| crystal | symmetry | case | method | remark | result | experiment |
|---|---|---|---|---|---|---|
| In | R-3m | - | PBE+rVV10L | doubtful: it relaxed to a cell whose proportions differ from the given one's by over 8% | density of states N(E) averaged over approximately EF ± 0.4 eV 0.454 states/eV per atom | - |
| RbCuScN2 | P-4m2 | - | PET-OMat-S (machine-learned potential) | - | volume 19.1 Å³ per atom | - |
| sodium thioantimonite (Na3SbS3) | R3c | - | GLLB-SC | - | harmonic average of the effective mass of holes over crystal directions 1.242 m_e | - |
| rhombohedral BiAlO3 | R3c | -2.4% uniaxial strain along [0001] | PBEsol | doubtful | harmonic average of the effective mass of holes over crystal directions 1.157 m_e | - |
| ordered InP0.25As0.75 | R3m | - | MACE-MPA-0 (machine-learned potential) | - | GH 22.28 GPa; Young's modulus (Voigt–Reuss–Hill average) 59.07 GPa; C11 92.99 GPa; C12 41.46 GPa; C13 34.90 GPa; C33 99.95 GPa | - |
| aluminum oxychloride (AlOCl) | Pmmn | ε_[100] = -2%, uniaxial | PBE+D3(BJ) | - | computed direct band gap 5.966 eV | - |
| K3Ta2NbO9 | P4/mmm | applied [100]–[001] shear of +6.75% | PBEsol | - | average nearest-neighbor distance 2.138 angstrom; smallest first-neighbour distance of tantalum 1.992 angstrom; first-shell Ta bond distance (max.) 1.996 angstrom | - |
| ordered Ge0.25Sn0.75O | P4mm | lattice parameters set to CdSn3O4 values | HSE06@PBE | - | computed energy band gap 1.66 eV | - |
| YScAlN3 | Imm2 | P = 4 GPa | PBEsol | doubtful | electron effective mass m* 0.27 m_e | - |
| Al6N5P | P3m1 | - | r2SCAN | - | computed energy band gap 0.00 eV | - |
| cubic HfO2 | Fm-3m | - | PBEsol | - | minimum optical phonon frequency ω_min at the Γ point (imaginary modes negative) 236.4 cm^-1; mean clamped-ion dielectric constant 5.380; polarization-averaged long-wavelength refractive index 2.319; optical anisotropy Δn (ne − no) 0.000 | HfO2 (phase not stated): electronic permittivity 4 (from refractive index squared), refractive index 1.95 (infrared) |
| alpha-cristobalite SiO2 | P41212 | at 6 GPa | PBE | - | harmonic average of the effective mass of holes over crystal directions 1.786 m_e | - |